Simulation summary

Formula  Space group  System  Method  Remark  Result
second intermediate species formed when an aqueous H<sub>2</sub>PO<sub>4</sub>⁻ ion breaks the silicon–oxygen bond of the SiO<sub>2</sub> model compound SiF<sub>3</sub>-OSi(OH)<sub>3</sub>  -  3 further explicit waters, etchant at 1 mol/L, associative path; at this point: adduct  ωB97M-V/SMD//B3LYP-D4  -  Si(central)–O(leaving) Wiberg index 0.58; q<sub>IAO</sub>(central Si) 1.95 e; IAO charge on the leaving O -1.04 e
clean Si<sub>0.75</sub>Ge<sub>0.25</sub>(001)-(2×1) at the in-plane lattice constant of Si (−1.0% strain)  -  reaction AsH3(g) → AsH2* + H* (dissociative adsorption) at the two atoms of one dimer (bare Si and bare Si), A = 2.36 nm² per surface cell  rev-vdW-DF2//r2SCAN+rVV10  r2SCAN+rVV10 missed its lab check on barriers; one random arrangement of the alloy  activation barrier from the adsorbed state 0.61 eV; relative energy of the transition state (zero = separated reactants) -0.22 eV; reverse barrier 1.97 eV
bare Cu(111)  -  reaction HfCp2Me2 → C12H15Hf* + H* (by C-H scission; HfCp2Me2 = bis(cyclopentadienyl)dimethylhafnium), 0.88 nm² cell, gas at 10 Pa  transition-state theory on r2SCAN+rVV10  this method missed its lab check on sticking probabilities; with estimated vibrations  Arrhenius activation energy E<sub>a</sub> with the adsorbed state as initial state, T = 250 °C 1.13 eV; log10 of the prefactor of the reaction from the adsorbed state in s⁻¹ at 250 °C 11.5; log10 of the rate constant from the adsorbed state in s⁻¹ at 250 °C 0.7; lg(k<sub>rev</sub>/s⁻¹), T = 250 °C 2.0; log10 γ (γ = reaction probability per collision) at 250 °C -8.4
the reaction MoO2I2* → MoOI2* + O* on Mo(111)  -  -  harmonic transition-state theory on optB88-vdW//rev-vdW-DF2  the same calculation in rev-vdW-DF2 missed its lab check on barriers; it probably has a faster way to split  log10 of the probability of reaction per surface impingement from the gas at 300 °C 0.0
the reaction SiFCH3* → SiCH3* + F* on Si-terminated NbSi2(10-12)  -  -  harmonic transition-state theory on optB88-vdW//rev-vdW-DF2  the same calculation in rev-vdW-DF2 missed its lab check on barriers; the surface itself rearranges  log10 of the forward rate constant in s⁻¹ at 200 °C 9.2; log10 of the forward rate constant in s⁻¹ at 300 °C 9.8; log10 of the forward rate constant in s⁻¹ at 400 °C 10.2; base-10 logarithm of the per-site reverse rate constant in s⁻¹ at 300 °C and unit coverages 7.1
bare m-HfO<sub>2</sub>(-111) surface  -  surface Hf atom (bonded to 6 O, and to C of the adsorbate; 0.9 Å below the adsorbate-free surface's top heavy atom) beside intact adsorbed ZnEt2, adsorbed at a surface density of 0.76 × 10¹⁴ per cm²  r2SCAN+rVV10  -  smallest bonded Hf–O distance 2.03 Å; maximum bond distance r<sub>max</sub>(Hf–O) 2.33 Å; bond length between surface Hf and adsorbate C 2.76 Å
amorphous oxide with a metal composition of In:Ga:Zn = 2:2:1  -  Zn atom (bonded to 4 O; to 3 O without the defect; 2.39 Å from the defect) at interstitial H (charge +1; as a hydroxyl; nearest metals Zn at 2.4 Å, In at 2.4 Å, Zn at 2.6 Å, Ga at 2.7 Å and Zn at 2.9 Å)  HSE06 on r2SCAN geometries  such values missed their lab check; a learned potential made the glass  ⁶⁷Zn quadrupole coupling constant (C_Q) 23.3 MHz
CH2C(C)O adsorbed on Pt(111)  -  -  r2SCAN+rVV10//rev-vdW-DF2  the same calculation in rev-vdW-DF2 missed its lab check  formation energy relative to CH<sub>4</sub>(g), H<sub>2</sub>O(g) and H<sub>2</sub>(g) 4.12 eV
InGaZnO<sub>4</sub>  P2/m, #10  vacancy–Hf complex (V<sub>In</sub>–Hf<sub>In</sub>), Ga and Zn ordered in rows, charge -1, spin 1/2, on the In site with 6 O at a mean 2.19 Å and the In site with 6 O at a mean 2.19 Å, about C1 symmetry, nucleus: In with 6 O at 2.14 to 2.22 Å, 5.07 Å from the atom with the most spin  PBEsol on HSE06 geometries  the isotropic part lacks core polarization  isotropic part of the ¹¹⁵In hyperfine interaction -5.48 MHz; anisotropic ¹¹⁵In hyperfine interaction constant b (A∥ = a + 2b) 0.22 MHz
isolated system of one neutral krypton atom and one neutral rhodium atom  -  lowest state found, E(AB) − E(A) − E(B)  scalar-relativistic MP2  not checked against measurements; less sure, as one determinant describes the pair poorly  E<sub>int</sub> at R = 2.6 Å -0.361 eV
cleavage of the CF<sub>3</sub>–CH<sub>2</sub>I bond in gas-phase CF<sub>3</sub>CH<sub>2</sub>I  -  parent molecule: 1,1,1-trifluoro-2-iodoethane  B2GP-PLYP-D3(BJ)//ωB97X-D3(BJ)  not checked against measurements  bond dissociation energy (BDE) at 0 K 4.02 eV
non-crystalline silicon oxycarbide containing 9 atom % C but no H (simulation cell Si<sub>42</sub>C<sub>10</sub>O<sub>64</sub>)  -  reaction Si-O + H2O → Si-OH + H-O of one molecule with one Si-O bond, one representative site, d(Si–O) = 1.61 Å, ∠Si–O–Si = 129°, attacked Si bound to 4 O, leaving O to 2 Si  r2SCAN+rVV10  not checked against measurements; the glass is a bond-switching model  pre-reaction complex (PRC) formation energy from the free gas molecule and the empty glass host -0.47 eV
RuOF₄* → RuF₄* + O* on Ru(0001)  -  -  optB88-vdW//rev-vdW-DF2  the same calculation in rev-vdW-DF2 missed its lab check; the saddle has no imaginary mode on a rigid slab  reaction barrier measured from the adsorbed reactant 0.05 eV; E<sub>TS</sub> − E(gas-phase reactant) -4.64 eV
gaseous BMeCl  -  name: chloro(methyl)boron  binary-encounter-Bethe (BEB) theory on Hartree-Fock orbitals with an ωB97M-V threshold  not checked against measurements  maximum total ionisation cross section by electron impact 8.02 Å²; electron energy at the ionization cross section maximum 70 eV
Σ3 (111)[1-10] symmetric tilt grain boundary of CsCl-structured NiAl with substitutional Si on Ni sites  -  3.52 solutes per nm² of boundary  PBEsol + Landauer transport  the same calculation in r2SCAN missed its lab check on pure metals' clean boundaries; may not be converged  segregation-induced change in GB specific resistance 0.365 fΩ m²; areal resistance 1.04 fΩ m²; mean probability of electron backscattering at the interface 53.1 %; G/A (Landauer) 0.5088 ×10¹⁵ S/m²
hydroxylated m-ZrO<sub>2</sub>(-111) surface (4.5 bridging OH/nm²)  -  reaction O-H* + Hf(NMe2)4 → O-Hf(NMe2)3* + HNMe2 (Hf(NMe2)4 = tetrakis(dimethylamido)hafnium) at a full inhibitor layer of acetylacetone (enol) (bound by Hacac + OH* → C5H7O2* + H2O; 3.0 per nm²), A = 1.33 nm² per cell  r2SCAN+rVV10  not checked against measurements; a higher saddle may lie on the way; an unconfirmed saddle  ΔE<sub>TS</sub> (vs. separated reactants) 1.98 eV; E<sub>a</sub> from the adsorbed state 2.59 eV; ΔE<sub>TS</sub>, inhibited minus uninhibited surface, each at its best site 4.45 eV